DFT results

formula  case  functional  remark  result
clean ruthenium (0001) surface  reaction [C4H9S]* + Al(iBu)3 → iBu* + [C4H9S]Al(iBu)2 (Al(iBu)3 = triisobutylaluminium) at a full inhibitor layer of butanethiol (bound by BuSH → C4H9S* + ½ H2; 5.7 per nm²), at a gas pressure of 10 Pa, in a 1.57 nm² simulation cell  transition-state theory on r²SCAN+rVV10  not checked against measurements; a surface atom is drawn up, over an unknown barrier; an inhibitor lifts off the surface, over an unknown barrier; from a constrained structure, not a true saddle; with estimated vibrations  log10 of the prefactor of the reaction from the adsorbed state in s⁻¹ at 250 °C 13.0; base-10 logarithm of the unimolecular rate constant from the adsorbed state in s⁻¹ at 250 °C -37.0
clean copper (111) surface  reaction [C2H3O2]* + HfCp(OMe)3 → OMe* + [C2H3O2]Hf(C5H5)(OMe)2* (HfCp(OMe)3 = (cyclopentadienyl)trimethoxohafnium) at a full inhibitor layer of acetic acid (bound by AcOH → C2H3O2* + ½ H2; 6.7 per nm²), less one molecule per cell,, at a gas pressure of 10 Pa, in a 1.48 nm² simulation cell  transition-state theory on r²SCAN+rVV10  not checked against measurements; with estimated vibrations  log10 of the prefactor of the reaction from the adsorbed state in s⁻¹ at 250 °C 10.5; base-10 logarithm of the unimolecular rate constant from the adsorbed state in s⁻¹ at 250 °C 0.7
a-HfO2 slab with 6.7 surface OH per nm²  reaction O-[C4H12NSi]* + MoO2Cl2 → O-MoO2Cl* + [C4H12NSi]Cl at a full inhibitor layer of bis(dimethylamino)dimethylsilane (bound by SiMe2(NMe2)2 + H* → SiC4H12N* + C2H7N; 1.7 per nm²), less one molecule per cell,, at a gas pressure of 10 Pa, in a 1.19 nm² simulation cell  transition-state theory on r²SCAN+rVV10  not checked against measurements; one patch of a glass that a learned potential made; with estimated vibrations  log10 of the prefactor of the reaction from the adsorbed state in s⁻¹ at 400 °C 13.2; base-10 logarithm of the unimolecular rate constant from the adsorbed state in s⁻¹ at 400 °C -1.1